Simulation summary

According to r2SCAN meta-GGA, Hf2Sb2N (space group P-3m1) has a density of 9.90 g/cm³, a cohesive energy of 5.41 eV/atom and a states at Fermi level of 0.421 per eV per atom.
At the r2SCAN+rVV10 level, AlYCaBaPo5 (space group Cmc21) shows a density of 6.92 g/cm³ and a cohesive energy of 3.98 eV/atom.
At the GGA-PBEsol level, Ni4As3Se2 (space group R3m) shows a density of 7.42 g/cm³ and a states at Fermi level of 0.51 per eV per atom.
At the r2SCAN+rVV10 level, ZrGeTe (space group I4/mmm) shows a density of 7.45 g/cm³, an energy above competing phases of 84 meV/atom, a cohesive energy of 5.02 eV/atom and a states at Fermi level of 0.21 per eV per atom. In experiments on ZrGeTe (tetragonal, P4/nmm), the density is 7.51 g/cm³ (directly measured, not X-ray).
At the r2SCAN meta-GGA level, Cu4YLa (space group Immm) shows a density of 6.88 g/cm³, an energy above competing phases of 11 meV/atom, a cohesive energy of 4.15 eV/atom and a states at Fermi level of 0.54 per eV per atom.
According to r2SCAN meta-GGA, GaCd2BiO6 (space group R3) has a density of 8.14 g/cm³, an energy above competing phases of 40 meV/atom and a cohesive energy of 3.74 eV/atom.
At the r2SCAN+rVV10 level, AgPo2Br (space group P21/c) shows a density of 7.77 g/cm³, an energy above competing phases of 27 meV/atom and a cohesive energy of 2.59 eV/atom.
According to r2SCAN meta-GGA, Nb5AlSn3 (space group Cmcm) has a density of 8.24 g/cm³, an energy above competing phases of 123 meV/atom, a cohesive energy of 5.19 eV/atom and a states at Fermi level of 0.65 per eV per atom.
According to GGA-PBE, TaBiSr2O6 (space group R3) has a density of 7.03 g/cm³, an energy above competing phases of 30 meV/atom and a cohesive energy of 5.80 eV/atom.
At the r2SCAN+rVV10 level, ZnK2Te2 (space group Ibam) shows a density of 3.80 g/cm³, an energy above competing phases of -51 meV/atom and a cohesive energy of 2.73 eV/atom.
According to r2SCAN+rVV10, Al10Sr2Rb3Ge2 (space group I4/mmm) has a density of 2.83 g/cm³, an energy above competing phases of 21 meV/atom, a cohesive energy of 3.28 eV/atom and a states at Fermi level of 0.28 per eV per atom.
According to r2SCAN+rVV10, AlSrBaGe (space group P3m1) has a density of 3.67 g/cm³, an energy above competing phases of 164 meV/atom, a cohesive energy of 3.41 eV/atom and a states at Fermi level of 0.72 per eV per atom.
At the r2SCAN+rVV10 level, sulvanite-type copper tantalum selenide shows a density of 6.45 g/cm³, an energy above competing phases of -68 meV/atom and a cohesive energy of 4.51 eV/atom.
According to r2SCAN meta-GGA, AlYBa2Po5 (space group Cmc21) has a density of 6.82 g/cm³, an energy above competing phases of 2 meV/atom and a cohesive energy of 3.85 eV/atom.
At the r2SCAN meta-GGA level, AlPtMg (space group P4/nmm) shows a density of 7.82 g/cm³, an energy above competing phases of 74 meV/atom, a cohesive energy of 4.51 eV/atom and a states at Fermi level of 0.35 per eV per atom.
At the r2SCAN meta-GGA level, Rh3TeS (space group P4mm) shows a density of 9.04 g/cm³, an energy above competing phases of 37 meV/atom, a cohesive energy of 4.67 eV/atom and a states at Fermi level of 0.52 per eV per atom.
According to r2SCAN meta-GGA, TiCoGe (space group Pnma) has a density of 7.25 g/cm³, an energy above competing phases of 8 meV/atom, a cohesive energy of 5.00 eV/atom and a states at Fermi level of 0.49 per eV per atom.
According to GGA-PBE, Hf2LiNaGe2 (space group P-4m2) has a density of 7.75 g/cm³, an energy above competing phases of 156 meV/atom, a cohesive energy of 4.18 eV/atom and a states at Fermi level of 0.41 per eV per atom.
At the r2SCAN+rVV10 level, rubidium germanium tribromide (RbGeBr3) (space group Cc) shows a density of 3.90 g/cm³ and a cohesive energy of 3.05 eV/atom.
At the r2SCAN meta-GGA level, Pd2ZrHfCa (space group I4mm) shows a density of 8.37 g/cm³, an energy above competing phases of -5 meV/atom, a cohesive energy of 5.07 eV/atom and a states at Fermi level of 0.53 per eV per atom.
At the r2SCAN meta-GGA level, Pt14Li7Cs2 (space group P-6) shows a density of 11.04 g/cm³, a cohesive energy of 4.50 eV/atom and a states at Fermi level of 0.262 per eV per atom.
At the vdW-DF3-opt2 level, TlAsO3 (space group R-3) shows a density of 6.68 g/cm³ and an energy above competing phases of -30 meV/atom.
At the r2SCAN meta-GGA level, PdNaRb2F5 (space group I4mm) shows a density of 4.12 g/cm³, an energy above competing phases of 86 meV/atom and a cohesive energy of 3.65 eV/atom.
According to GGA-PBEsol, Zr3Hg (space group Pm-3m) has a density of 9.39 g/cm³ and a states at Fermi level of 0.77 per eV per atom.
According to GGA-PBEsol, trisodium orthonitrate (Na3NO4) (space group R3c) has a density of 2.70 g/cm³.
At the r2SCAN+rVV10 level, LaAuSb (space group P63/mmc) shows a density of 9.51 g/cm³, an energy above competing phases of 2 meV/atom, a cohesive energy of 4.72 eV/atom and a states at Fermi level of 0.04 per eV per atom.
At the GGA-PBE level, Al5Ba3 (space group P63/mmc) shows a density of 3.88 g/cm³, an energy above competing phases of 5 meV/atom, a cohesive energy of 3.10 eV/atom and a states at Fermi level of 0.49 per eV per atom.
At the r2SCAN meta-GGA level, Ga2Zr5Si (space group I4/mcm) shows a density of 6.47 g/cm³, an energy above competing phases of 77 meV/atom, a cohesive energy of 5.47 eV/atom and a states at Fermi level of 0.75 per eV per atom.
According to r2SCAN meta-GGA, RuLu2Li (space group Fm-3m) has a density of 9.84 g/cm³, a cohesive energy of 4.46 eV/atom and a states at Fermi level of 0.61 per eV per atom.
At the r2SCAN+rVV10 level, Ti2In2N (space group P-3m1) shows a density of 6.97 g/cm³, an energy above competing phases of 123 meV/atom, a cohesive energy of 4.87 eV/atom and a states at Fermi level of 0.85 per eV per atom.
At the r2SCAN+rVV10 level, potassium trichlorogermanate (KGeCl3) (space group Pna21) shows a density of 2.54 g/cm³, an energy above competing phases of 20 meV/atom and a cohesive energy of 3.31 eV/atom.
According to r2SCAN+rVV10, ThAuAl (space group P-62m) has a density of 11.26 g/cm³, an energy above competing phases of 17 meV/atom, a cohesive energy of 5.32 eV/atom and a states at Fermi level of 0.46 per eV per atom.